Calculated properties

With DFT-r2SCAN, we obtain for NiFe2 (Cmcm) a magnetic moment on the nickel atom of 0.90 Bohr magnetons.